Simulation summary

| formula | space group | method | remark | result |
|---|---|---|---|---|
| Ga2Zn5Mg3 | C2/c, #15 | DFT (r2SCAN) | - | volume-normalized absorption cross section of a small nanosphere in water (400–700 nm) 5.7 μm²/μm³; volume-normalized absorption cross section of a small nanosphere in water (700–1350 nm) 1.5 μm²/μm³ |
| RbCsSiTeS2 | C2/m, #12 | r2SCAN+rVV10 | - | shear modulus G 7.6 GPa; modulus of elasticity 19.7 GPa; lateral contraction ratio ν 0.30; mass per unit volume 3.53 g/cm3; bulk modulus B 15.9 GPa; universal anisotropy index (5G_V/GR + KV/KR − 6) 4.9 |
| AlZn2Ni2 | Imma, #74 | DFT (r2SCAN) | - | interband contribution to ε2 at 3 eV 8.9; interband contribution to ε2 at 5 eV 8.2 |
| Ba2TeBr2F | Ibam, #72 | r2SCAN+rVV10 | - | cell volume per atom 32.6 Å^3/atom |
| Sn6YCa | P4/mmm, #123 | DFT (r2SCAN) | - | plasma frequency ωp 6.27 eV; root-mean-square Fermi velocity 9.60 ×10⁵ m/s; product of electrical resistivity ρ and carrier mean free path λ 12.8 ×10⁻¹⁶ Ω m²; minimum plasma frequency 6.04 eV; max. plasma freq. 6.71 eV; ρ × λ (best axis) 11.3 ×10⁻¹⁶ Ω m² |
| Au9Ag2Sr3 | Immm, #71 | DFT (r2SCAN) | - | electric field gradient (EFG) Vzz at silver nuclei 4.95 ×10²¹ V/m²; η of the EFG at Ag 0.93 |
| Sn2SmLi | Cmcm, #63 | DFT (r2SCAN) | - | ⟨q_Bader⟩(Li) 0.82 e; ⟨q_Bader⟩(Sm) 1.45 e; ⟨q_Bader⟩(Sn) -1.14 e |
| BiYSr | I4/mmm, #139 | r2SCAN+rVV10 | metallic, and in good metals electrons carry most of the heat | Pugh ratio (K/G) 1.63; compressional wave velocity 3.39 km s⁻¹; sound velocity vT (shear mode) 1.97 km s⁻¹; average sound velocity 2.18 km s⁻¹; T_Debye 200 K; minimum lattice thermal conductivity 0.38 W m⁻¹ K⁻¹ |